DFT results

| Compound | Symmetry | Case | Functional | Remark | Substitution energy [eV] |
|---|---|---|---|---|---|
| Cd2MnS3 | P3m1 | P substituting for S (next to 3 Cd and 1 Mn), 1 in 12 | r2SCAN meta-GGA | not the ground state; doubtful: it includes the strain energy of another functional's geometry | 2.30 |
| SnSi3 | C2/m | As substituting for Sn, 1 in 8 | r2SCAN meta-GGA | doubtful: it includes the strain energy of another functional's geometry | -0.51 |
| Ti8C5 | R-3m | Sc substituting for Ti (3-fold site), 1 in 16 | PET-MAD-S 1.6 (machine-learned potential) | - | 0.57 |
| 2H-WSe2 | P63/mmc | As substituting for Se, under +4.5% of biaxial strain in the (0001) plane, 1 in 16 | PBE+D3(BJ) | - | 1.38 |
| gallium aluminum arsenide (Ga2AlAs3) | P3m1 | Pb atom occupying a Ga lattice site (PbGa) (site 1 of 2), on 1 of 8 sublattice sites | r2SCAN meta-GGA | - | 1.98 |
| PtMoSe3Te | P3m1 | As substituting for Te, 1 in 4 | DFT-LDA | doubtful: it includes the strain energy of another functional's geometry | 0.26 |
| C15 Laves phase TaV2 | - | Mo atom occupying a Ta lattice site (Mo_Ta), on 1 of 8 sublattice sites | PET-MAD-S 1.6 (machine-learned potential) | - | 0.36 |
| gallium selenide (GaSe) | - | Zn atom occupying a Ga lattice site (ZnGa) in a sheet, on 1 of 18 sublattice sites | DFT (PBEsol) | - | 0.96 |
| RhIr3O8 | Cmmm | Bi replacing Ir (site 2 of 2), 1-in-6 replacement | DFT (PBE) | doubtful: it includes the strain energy of another functional's geometry | 1.06 |
| tin silicide (Sn7Si) | P-43m | C atom occupying a Si lattice site (CSi), on 1 of 4 sublattice sites | PET-OMat-S (machine-learned potential) | - | 2.58 |
| layered hexagonal aluminum nitride | - | Ga atom occupying an Al lattice site (GaAl), on 1 of 16 sublattice sites | DFT (PBEsol) | - | 2.29 |
| Cd2Al5 intermetallic | I4/mmm | Li atom occupying a Cd lattice site (LiCd), on 1 of 10 sublattice sites | DFT (PBEsol) | - | -0.87 |
| InGaPAs | R3m | Cd atom occupying a Ga lattice site (CdGa), on 1 of 7 sublattice sites | PW91 | doubtful: it includes the strain energy of another functional's geometry | 0.64 |
| zinc-blende tin carbide | - | Bi atom occupying a Sn lattice site (BiSn), on 1 of 16 sublattice sites | PBE+D3(BJ) | doubtful: it includes the strain energy of another functional's geometry | 2.49 |
| SnSSe | P3m1 | As atom occupying a Se lattice site (AsSe) (site 2 of 3), on 1 of 12 sublattice sites | PBEsol+D3(BJ) | doubtful: it includes the strain energy of another functional's geometry | 1.47 |
| TiNbRu4Al2 intermetallic | P4/mmm | Si atom occupying an Al lattice site (SiAl) (site 2 of 2), on 1 of 8 sublattice sites | DFT-LDA | - | -0.57 |
| ruthenium palladium silicide (RuPdSi4) | R-3m | Ge atom occupying a Si lattice site (GeSi) (10-fold site), on 1 of 16 sublattice sites | DFT (PBEsol) | doubtful: it includes the strain energy of another functional's geometry | 0.46 |
| Zr2V3Fe intermetallic | R-3m | Na atom occupying a Zr lattice site (Na_Zr), on 1 of 8 sublattice sites | DFT (PBEsol) | - | 3.80 |
| In2NAs | R3m | C atom occupying a N lattice site (CN), at a (0001) biaxial strain of -2% (ordered structure's axes), site fraction 1/7 | DFT (PBEsol) | - | 1.63 |
| titanium niobium nitride (Ti3Nb2N5) | C2/m | S atom occupying a N lattice site (SN) (site 3 of 3), on 1 of 15 sublattice sites | vdW-DF-cx | doubtful: it includes the strain energy of another functional's geometry | 2.68 |
| CoNi2Si6 | P-3m1 | As substituting for Si (next to 3 Co, 1 Ni and 6 Si), 1 in 24 | DFT (PBEsol) | - | 1.12 |
| Ti2AlC MAX phase | P63/mmc | Si substituting for Al, 1 in 8 | PET-MAD-S 1.6 (machine-learned potential) | - | -0.27 |
| Ga7AlAs8 | Pm | Te substituting for As (site 1 of 6), 1 in 16 | DFT (PBEsol) | doubtful | 0.89 |
| Li3OCl | Pm-3m | Te substituting for Cl, 1 in 8 | DFT (PBE) | doubtful: it includes the strain energy of another functional's geometry | 3.66 |